Computed values

crystal & space group & case & functional & remark & result \\
\hline
TiB2 & P6/mmm & dissolved Be, rich limits set by the pure elements or spontaneous vacancies, ignoring other compounds & PBEsol on r2SCAN geometries & the same calculation in r2SCAN missed its lab check; may not be converged with the cell's size; this route is in doubt & equilibrium activation energy for diffusion by the Ti vacancy mechanism, relative to its most stable site (Ti-rich limit) 15.26 eV; equilibrium activation energy for diffusion by the Ti vacancy mechanism, relative to its most stable site (B-rich limit) 7.15 eV \\
TiC (titanium carbide) & Fm-3m & Sb impurity, chemical potentials bounded by the elemental phases or spontaneous vacancy formation, competing compounds not considered & r2SCAN & this method missed its lab check; this route is in doubt & equilibrium activation energy for diffusion by the Ti vacancy mechanism, relative to its most stable site (Ti-rich limit) 8.78 eV; equilibrium activation energy for diffusion by the Ti vacancy mechanism, relative to its most stable site (C-rich limit) 7.98 eV \\